* MgTi2Pt2 (#127): r²SCAN electronic density of states near the Fermi level (within about 0.4 eV) 0.630 states/eV per atom
* L10 NbIr, Na_{Nb}, substitution level 1/16: r²SCAN electronic density of states near the Fermi level (within about 0.4 eV) 0.815 states/eV per atom
* La10Sn3Sb3 (P-62m), neutral La vacancy (next to 10 La, 3 Sb and 2 Sn), 32-atom cell: GGA-PBEsol electronic density of states near the Fermi level (within about 0.4 eV) 1.050 states/eV per atom
* CaAuAl (#157), neutral Au_{Ca}, supercell size: 27 atoms: MS2 electronic density of states near the Fermi level (within about 0.4 eV) 0.494 states/eV per atom